Simulation summary

compound	space group	system	functional	remark	result
Mg₅PtZn₄ intermetallic	P4/mmm, No. 123	-	r2SCAN+SOC	doubtful	average DOS within approximately ±0.4 eV of the Fermi level 0.252 states/eV per atom
Pb4SnS4Te	R3m	(11-20) surface, 6.3 Å film	DFT (r2SCAN)	doubtful: the cells may differ in a second way, such as a distortion that only some of them made, so their differences needn't come from the stated change	E_surf 0.44 J m⁻²